First-principles data

Within TASK, a Si vacancy with added 2 H near the interface of nitrided SiO2 on 4H-SiC(11-20) (distance 2.2 Å from interface 1 into 4H-SiC) (remark: one site in one model; one charge is only metastable; a broken-symmetry spin state; the same calculation in HSE06 missed its lab check) is found to have a (+1/0) charge transition level above the VBM of 4H-SiC of -0.13 eV.